Simulation summary

r2SCAN meta-GGA predicts that Ar-doped Σ13 (320)[001] symmetric tilt grain boundary in fcc Cu (1 solute atom per 0.69 nm²) (remark: not checked against measurements) has a free-surface segregation energy from a substitutional site in bulk Cu (negative if bound) (solute at its most stable site on either fracture surface) of -6.05 eV.
r2SCAN+rVV10 gives Pt impurity at the coincidence-matched Cu(111)/bilayer-graphene heterointerface (one solute atom in 0.66 nm², cells matched 12:13 at the surfaces, in-plane twist 16.1°, graphene strains -1.5% and -1.5%) (remark: not checked against measurements; an idealized interface, with no sites tried inside the graphene) a free-surface segregation energy from a substitutional site in bulk Cu (negative if bound) (solute on the graphene fracture surface) of 4.98 eV.
r2SCAN meta-GGA predicts that interfacial Cr in the Cu(111)/N-TiN(111) coincidence interface (N-terminated TiN) (0.66 nm² of interface per solute atom, surface cell ratio 4:3, relative rotation 30°, residual TiN strain -2.4% / -2.4%) (remark: not checked against measurements; an idealized interface, with no sites tried inside the TiN; the two sides sheared, so it depends on the coverage) has a free-surface segregation energy from a substitutional site in bulk Cu (negative if bound) (solute on the Cu fracture surface) of -0.10 eV.
r2SCAN meta-GGA gives La at the coincidence-site-lattice interface Cu(111)/bcc Ta(110) (one solute per 0.78 nm² of interface, lattice-matched at 14:10 surface cells with a 10.2° twist, mismatch strain of 3.1% and -2.7% taken up by Ta) (remark: not checked against measurements; an idealized interface, with no sites tried inside the Ta; the conductor would break within itself first) a free-surface segregation energy from a substitutional site in bulk Cu (negative if bound) (solute on the Ta fracture surface) of -3.02 eV.
r2SCAN+rVV10 gives interfacial Ti in a coherent heterostructure of Cu(111) and two h-BN layers (0.66 nm² of interface per solute atom, surface cell ratio 1:1, relative rotation 0°, residual BN strain 0.7% / 0.7%) (remark: not checked against measurements; an idealized interface, with no sites tried inside the BN; includes a transfer of charge that parted faces wouldn't have) a free-surface segregation energy from a substitutional site in bulk Cu (negative if bound) (solute on the BN fracture surface) of 3.78 eV.